DFT results

We ran HSE06 hybrid DFT on CaIrPb2 (space group Cmcm) (-1% biaxial strain in the (001) plane) and found that its DOS within ~0.2 eV of E_F is 0.382 states/eV per atom, its energy relative to the unstrained structure is 1.344 meV per atom and its average in-plane stress (tensile positive) is -0.951 GPa. When AgNi (space group No. 51) is calculated with MACE-MPA-0 (machine-learned potential) (remark: without LO-TO splitting), the maximum zone-center phonon frequency (no LO-TO splitting) is 202 cm⁻¹.